Calculated properties

Task: estimate the TASK on r²SCAN+rVV10 geometries result for 2H-phase MoS₂ (P63/mmc) with 3.12% Ta-for-Mo substitution (dopant concentration 5.8×10²⁰ cm⁻³) (layered bulk, neutral dopants in a periodic supercell, undoped r2SCAN+rVV10 lattice parameters, without SOC) (remark: not checked against measurements).
Answer: Fermi level below the valence band edge 0.305 eV and Fermi level below the conduction band edge 1.486 eV

Q: What does LAK on r²SCAN geometries give for ZnSe (F-43m) with N on 6.25% of the Se sites (1.4×10²¹ cm⁻³) (periodic array of neutral dopants, at the undoped r2SCAN lattice, no spin-orbit coupling) (remark: not checked against measurements)?
A: The Fermi level below the valence band edge (undoped host with as many holes in jellium) is 0.219 eV.

Task: estimate the r²SCAN result for Sb-doped ZnTe (F-43m, 6.25% of Te sites substituted, 1.1×10²¹ cm⁻³) (non-SOC calculation, ordered array of charge-neutral dopants, undoped r2SCAN+rVV10 cell parameters) (remark: not checked against measurements).
Answer: Fermi level below the valence band edge (undoped host with as many holes in jellium) 0.250 eV

Q: What does r²SCAN give for ZnTe (F-43m) with Sb on 1.56% of the Te sites (2.8×10²⁰ cm⁻³) (periodic array of neutral dopants, at the undoped r2SCAN+rVV10 lattice, no spin-orbit coupling) (remark: not checked against measurements)?
A: The Fermi level below the valence band edge is 0.089 eV and the Fermi level below the conduction band edge is 1.869 eV.

Q: What does HSE06 on r²SCAN geometries give for heavily Be-doped Si₃Ge (P-4m2) with 6.25% substitution on the Ge sublattice (7.5×10²⁰ cm⁻³) (chemically ordered alloy, periodic neutral impurities, r2SCAN lattice of the undoped host, spin-orbit coupling neglected) (remark: not checked against measurements)?
A: The Fermi level below the valence band edge (undoped host with as many holes in rigid bands) is 0.423 eV and the density of states at the Fermi level (undoped host with as many holes in rigid bands) is 5.9e+21 per eV per cm³.

Task: estimate the LAK on r²SCAN geometries result for GaAlAs2 (P-4m2) with C on 6.25% of the As sites (1.4×10²¹ cm⁻³) (ordered alloy, periodic array of neutral dopants, at the undoped r2SCAN lattice, no spin-orbit coupling) (remark: not checked against measurements).
Answer: Fermi level below the valence band edge (undoped host with as many holes in jellium) 0.284 eV

Task: estimate the r²SCAN result for GaAs (F-43m) with Ca on 3.12% of the Ga sites (6.9×10²⁰ cm⁻³) (periodic array of neutral dopants, at the undoped r2SCAN lattice, no spin-orbit coupling) (remark: not checked against measurements).
Answer: Fermi level below the valence band edge 0.160 eV and Fermi level below the conduction band edge 1.075 eV

Q: What does HSE06 on r²SCAN geometries give for Cd-doped AlSb (F-43m, 6.25% of Al sites substituted, 1.1×10²¹ cm⁻³) (non-SOC calculation, ordered array of charge-neutral dopants, undoped r2SCAN+rVV10 cell parameters) (remark: not checked against measurements)?
A: The Fermi level below the valence band edge (undoped host with as many holes in jellium) is 0.280 eV.

Q: What does HSE06 on r²SCAN geometries give for InAlP₂ (P-4m2) with 6.25% of the P sites occupied by C (1.4×10²¹ cm⁻³) (chemically ordered alloy, periodic neutral impurities, r2SCAN lattice of the undoped host, spin-orbit coupling neglected) (remark: not checked against measurements)?
A: The Fermi level below the valence band edge is 0.309 eV and the Fermi level below the conduction band edge is 2.514 eV.

Q: What does LAK on r²SCAN+rVV10 geometries give for Zn-doped γ-InSe (space group R3m), 3.12% Zn on the In sublattice, 5.3×10²⁰ cm⁻³ (bulk van der Waals crystal, ordered neutral dopants on the site next to 3 Se and 1 In in the layer's lower half along z, lattice fixed at undoped-host r2SCAN+rVV10 values, 3m site, without spin-orbit coupling) (remark: not checked against measurements; another form is close in energy, and other methods may prefer it)?
A: The Fermi level below the valence band edge is 0.283 eV and the Fermi level below the conduction band edge is 1.383 eV.

Q: What does LAK on r²SCAN geometries give for GaSb (F-43m) with Cd on 1.56% of the Ga sites (2.7×10²⁰ cm⁻³) (periodic array of neutral dopants, at the undoped r2SCAN+rVV10 lattice, no spin-orbit coupling) (remark: not checked against measurements)?
A: The Fermi level below the valence band edge is 0.159 eV and the Fermi level below the conduction band edge is 0.884 eV.

Task: estimate the r²SCAN result for GaAlAs2 (P-4m2) with Zn on 3.12% of the Al sites (3.4×10²⁰ cm⁻³) (ordered alloy, periodic array of neutral dopants, at the undoped r2SCAN lattice, no spin-orbit coupling) (remark: not checked against measurements).
Answer: Fermi level below the valence band edge (undoped host with as many holes in jellium) 0.121 eV

Task: estimate the r²SCAN result for Be-doped GaP (F-43m, 6.25% of Ga sites substituted, 1.5×10²¹ cm⁻³) (periodically repeated neutral dopants, lattice constants fixed at the undoped r2SCAN values, no SOC) (remark: not checked against measurements).
Answer: Fermi level below the valence band edge (undoped host with as many holes in jellium) 0.333 eV

Q: What does HSE06 on r²SCAN geometries give for Cd-doped SiGe (F-43m, 6.25% of Ge sites substituted, 1.5×10²¹ cm⁻³) (chemically ordered alloy, periodic neutral impurities, r2SCAN lattice of the undoped host, spin-orbit coupling neglected) (remark: not checked against measurements)?
A: The Fermi level below the valence band edge (undoped host with as many holes in rigid bands) is 0.672 eV and the density of states at the Fermi level (undoped host with as many holes in rigid bands) is 7.6e+21 per eV per cm³.

Q: What does LAK on r²SCAN geometries give for cubic BN (F-43m) with C at 3.12% of the N positions and a dopant density of 2.7 × 10²¹ /cm³ (periodically repeated neutral impurity with -43m point symmetry, at the pure host's r2SCAN lattice constants, SOC not included) (remark: not checked against measurements; another form is close in energy, and other methods may prefer it)?
A: The Fermi level below the valence band edge is 0.264 eV and the Fermi level below the conduction band edge is 5.537 eV.